- ScAl4Sb2P3 [No. 1]: GW (G₀W₀@r2SCAN) calculated E_gap 2.01 eV
- BaPbI [R-3m]: rVV10 elastic stiffness c44 12.01 GPa, Poisson's ratio from the Hill-averaged bulk and shear moduli 0.319
- GaAl2PAs2 [No. 119], -2% strain applied along the [001] axis: LDA calculated E_gap 1.31 eV
- Hf3TiRh4P4 [No. 215]: PET-OMat-S (machine-learned potential) longitudinal wave velocity of the polycrystalline aggregate 5.110 km/s, transverse acoustic velocity v_T in polycrystalline form 2.485 km/s, Debye temperature from elastic constants 322.3 K
- TaVWRu [No. 99], -4.5% strain applied along the [110] axis: PBEsol (remark: without LO-TO splitting) maximum zone-center phonon frequency (no LO-TO splitting) 301 cm⁻¹
- Nb3AsN [Pm-3m]: HSE06 (remark: doubtful: it includes the strain energy of another functional's geometry) ΔE_f -0.59 eV per atom
- Sr2CaSe3 [No. 164]: PET-OMAD-S (machine-learned potential) elastic stiffness c44 36.85 GPa, Poisson's ratio from the Hill-averaged bulk and shear moduli 0.241, longitudinal wave velocity of the polycrystalline aggregate 4.338 km/s, transverse acoustic velocity v_T in polycrystalline form 2.533 km/s, Debye temperature from elastic constants 274.7 K
- Sr3ZnO4 [Cmmm]: PBEsol (remark: doubtful) hole effective mass (harmonic mean over directions) 0.829 m0
- RbCl2 [I4/mmm], on the lattice of CsCl2: r2SCAN static ε_r 8.6
- LaLuScMg3 [No. 139]: PBEsol ΔE_f -0.03 eV per atom
- LaGe2Al2 [No. 139]: vdW-DF3-opt2 ΔE_f -0.44 eV per atom
- HfTi2InC [P4/mmm]: PBEsol V/N 15.9 Å³/atom
- Ca2ThS4 [No. 65], uniaxial [001] strain of -4.5%, laterally clamped: PBEsol (remark: without LO-TO splitting) maximum zone-center phonon frequency (no LO-TO splitting) 287 cm⁻¹
- Ta2Zr4C3 [P3m1]: r2SCAN+SOC V/N 16.0 Å³/atom
- InPbTe [R-3m]: rVV10 ΔE_f -0.04 eV per atom
- Ta2W2Cu [No. 12]: HSE06 ΔE_f 0.22 eV per atom